Computed values

compound  system  method  shortest adsorbate-to-substrate H–Ru bond distance [angstrom]  length of the H–H bond in the adsorbed state [angstrom]
H2/Ru(0001) with 1.3 preadsorbed C6H5C2H5 per nm²  1.59 nm² cell, PhEt: ethylbenzene  rev-vdW-DF2  1.72  0.95